First-principles data

Task: estimate the r2SCAN+rVV10 result for the etch step CHF3(g) → CF2 (near the surface, with no covalent bond to it) + F (on 1 Sn) + H (on 1 O) (CHF3 breaking its C-F bond) on bare (110) surface of rutile SnO$_{2}$ (supercell cross-section 1.29 nm²) (remark: sensitive to the slab's thickness; charges from the smooth valence density).
Answer: QTAIM charge of the reacting Sn atom in the transition state 2.60 e, QTAIM charge of the reacting O atom in the transition state -1.27 e, QTAIM charge of the reacting C atom in the transition state 1.44 e and QTAIM charge of the reacting F atom in the transition state -0.69 e